Computed values

PBEsol ΔSCF on r²SCAN+rVV10 geometries run on amorphous SiO2 with 4.1 OH groups/nm², surface O atom (bonded to Si, and to Ga of the adsorbate; 0.6 Å below the adsorbate-free surface's top heavy atom; one of 2 alike) beside the adsorbed product of the step O-H* + (O)2GaEt* → (O)3Ga* + C2H6 (earlier: GaEt3 binds at O-H and loses Et as C2H6, then the grafted group loses Et as C2H6 to another O-H), at a coverage of 0.69/nm² (remark: its lab check passed, but had no case like this; one small patch, and a learned potential made the glass; the surface is metastable, as it has a lower form; the product may have lower forms) finished: O 1s BE (vs. E_vac of the adsorbate-free surface, one-point calibration to experiment) = 537.94 eV, O 1s core-level shift with respect to the substrate line = -0.22 eV
PBEsol ΔSCF on r²SCAN+rVV10 geometries run on amorphous InGaZnO4 with 6.9 OH groups/nm², surface O atom (bonded to Zn and Ga, and to Si of the adsorbate; 0.5 Å below the adsorbate-free surface's top heavy atom) beside reacted Si2Cl6 (split into Cl5Si2 (on O) and Cl (on Ga)), at a coverage of 0.86/nm² (remark: its lab check passed, but had no case like this; one small patch, and a learned potential made the glass; the surface is metastable, as it has a lower form; other products may be lower) finished: O 1s BE (vs. E_vac of the adsorbate-free surface, one-point calibration to experiment) = 536.46 eV, O 1s core-level shift with respect to the substrate line = 1.81 eV
r²SCAN ΔSCF on r²SCAN+rVV10 geometries run on amorphous HfO2 with 6.7 OH groups/nm², surface O atom (bonded to H and Hf, and to Zr of the adsorbate; donating an H bond to O; level with the adsorbate-free surface's top heavy atom) beside intact adsorbed ZrCp(NMe2)3, at a coverage of 0.84/nm² (remark: its lab check passed, but had no case like this; one small patch, and a learned potential made the glass; a bond of the surface opens) finished: O 1s BE (vs. E_vac of the adsorbate-free surface, one-point calibration to experiment) = 535.33 eV, O 1s core-level shift with respect to the substrate line = 0.98 eV, ΔBE_initial(O 1s) vs. substrate peak = 0.34 eV, O 1s XPS shift due to final-state effects, measured from the substrate's own peak = 0.64 eV
HSE06 ΔSCF on r²SCAN+rVV10 geometries run on clean α-Al2O3(0001) surface, surface O atom (bonded to 3 Al, and to Hf of the adsorbate; 0.2 Å below the adsorbate-free surface's top heavy atom; one of 2 alike) beside the adsorbed product of the step HfCl4 → HfCl3* + Cl*, at a coverage of 0.73/nm² (remark: its lab check passed, but had no case like this; the product may have lower forms) finished: O 1s BE (vs. E_vac of the adsorbate-free surface, one-point calibration to experiment) = 536.08 eV, O 1s core-level shift with respect to the substrate line = 0.85 eV
r²SCAN ΔSCF on r²SCAN+rVV10 geometries run on bare, distorted (100) surface of cubic TaN, O atom (bonded to H and O, and to Ta of the surface) of intact adsorbed H2O2, at a coverage of 0.65/nm² (remark: its lab check passed, but had no case like this; the thin slab distorts; the surface is metastable, as it has a lower form; the slab is probably too thin, so it may be 0.4 eV off; at best metastable, as a reacted form is lower) finished: O 1s binding energy (referenced to the Fermi level, calibrated to one measured line) = 533.80 eV
RPBE ΔSCF on r²SCAN+rVV10 geometries run on gaseous tetraisopropoxozirconium (Zr(OiPr)4), O atom (bonded to C and Zr; one of 4 alike), isolated gas-phase molecule (remark: its lab check passed, but lacked some of these elements) finished: vacuum-referenced O 1s core-level binding energy calibrated against one experimental peak = 536.15 eV, shift in O 1s core ionisation energy relative to oxygen attached to 2 H in H2O gas = -3.75 eV
PBEsol ΔSCF on r²SCAN geometries run on orthorhombic Hf0.5Zr0.5O2 between W(001) electrodes, O atom (bonded to 2 Zr at 2.11 to 2.25 Å and 2 Hf at 2.21 to 2.34 Å; 4.3 Å into the orthorhombic Hf0.5Zr0.5O2 from the electrode's outer plane that the polarization points away from) in a stack (remark: atoms' shifts narrowly missed their lab check; one small model of the interface; the oxide's binding energies are probably too high) finished: O 1s binding energy relative to the Fermi level, calibrated to one measured line = 531.22 eV
RPBE ΔSCF on r²SCAN+rVV10 geometries run on Ir(111)-(2×2)-O (θ = 1/4, fcc sites), surface O atom (bonded to S of the adsorbate; 1.5 Å above the adsorbate-free surface's top heavy atom) beside reacted SF4 (split into F2OS (with O from the slab, on Ir) and 2 × F (on Ir)), at a coverage of 0.98/nm² (remark: its lab check passed, but had no case like this; other products may be lower) finished: O 1s binding energy (referenced to the Fermi level, calibrated to one measured line) = 531.15 eV
PBEsol ΔSCF on r²SCAN+rVV10 geometries run on pristine rhodium (111) substrate, O atom (in C4MoO4; bonded to C; O-C 1.17 Å) of reacted Mo(CO)6 (split into C4MoO4 (on Rh) and 2 × CO (on Rh)), at a coverage of 1.01/nm² (remark: its lab check passed, but had no case like this; other products may be lower) finished: O 1s binding energy (referenced to the Fermi level, calibrated to one measured line) = 531.03 eV
PBEsol ΔSCF on r²SCAN+rVV10 geometries run on hydroxylated wurtzite ZnO(0001), with 5.6 bridging OH per nm², surface O atom (bonded to H and 2 Zn; donating an H bond to O; 0.2 Å above the adsorbate-free surface's top heavy atom) beside reacted EtOH (split into C2H5O (on Zn) and H (on O)), coverage 0.92 per nm² (remark: the slab has an unscreened polarization field; the slab's own field lowers the top's lines by roughly 0.2 eV against the substrate's; other products may be lower) finished: O 1s BE (vs. E_vac of the adsorbate-free surface, one-point calibration to experiment) = 533.61 eV, O 1s core-level shift with respect to the substrate line = 0.08 eV
PBEsol ΔSCF on r²SCAN+rVV10 geometries run on clean anatase-TiO2(101) slab, O atom (bonded to H and C, and to Ti of the surface) of intact adsorbed MeOH, at a coverage of 0.86/nm² finished: O 1s BE (vs. E_vac of the adsorbate-free surface, one-point calibration to experiment) = 539.19 eV, O 1s core-level shift with respect to the substrate line = 3.52 eV
HSE06 ΔSCF on r²SCAN+rVV10 geometries run on hydroxylated (-111) surface of monoclinic ZrO2 with 4.5 bridging OH groups per nm², surface O atom (bonded to Zr, and to Zr of the adsorbate; accepting an H bond from O; 0.3 Å above the adsorbate-free surface's top heavy atom) beside the adsorbed product of the step O-H* + Zr(NEtMe)4 → O-Zr(NEtMe)3* + HNEtMe, at a coverage of 0.75/nm² (remark: its lab check passed, but had no case like this; the product may have lower forms) finished: O 1s BE (vs. E_vac of the adsorbate-free surface, one-point calibration to experiment) = 534.31 eV, O 1s core-level shift with respect to the substrate line = -0.33 eV
r²SCAN ΔSCF on r²SCAN+rVV10 geometries run on bare Ru(0001), O atom (in CO; bonded to C) of the adsorbed product of the step Ni(CO)4 → Ni(CO)3* + CO*, coverage 0.99 per nm² (remark: its lab check passed, but had no case like this; the product may have lower forms) finished: O 1s binding energy (referenced to the Fermi level, calibrated to one measured line) = 531.68 eV
HSE06 ΔSCF on r²SCAN+rVV10 geometries run on (OH + H)/Si(100)-(2×1) (one pair per dimer, all OH on one side of the row), O atom (in C5H2F6O2; bonded to C, and to Si of the surface; accepting an H bond from O) of reacted hexafluoroacetylacetone (enol) (inserted into a surface Si-Si bond), at a coverage of 0.85/nm² (remark: its lab check passed, but had no case like this; other products may be lower) finished: O 1s BE (vs. E_vac of the adsorbate-free surface, one-point calibration to experiment) = 536.76 eV